N vacancy near the interface of a Si₃N₄ layer on the polar faces of Al₀.₂₅Ga₀.₇₅N, amorphous Si₃N₄ on Al₀.₂₅Ga₀.₇₅N(0001̄) (N face), interface no. 2, 3.7 Å from the interface into the Si₃N₄, site with 3 Si nearest neighbours | TASK (remark: one site in one model; includes a wider rearrangement of the stack; the carrier is trapped on other atoms nearby; the defect moves or rebonds away from this site; not converged with the cell's size; the same calculation in HSE06 missed its lab check) | transition level above valence band of Al0.25Ga0.75N (+3/0): 1.21 eV
V_O defect in the interface region of Al₂O₃ on Al₀.₂₅Ga₀.₇₅N(0001), interface 1, Al₀.₂₅Ga₀.₇₅N (0001) (Ga face)/amorphous Al₂O₃, d = 0.8 Å into the Al₂O₃ | HSE06 (remark: one site in one model; a nearby site is lower; a lower state of another sort isn't counted; a lower structure may be missing; this method missed its lab check) | transition level above valence band of Al0.25Ga0.75N (+2/0): 2.37 eV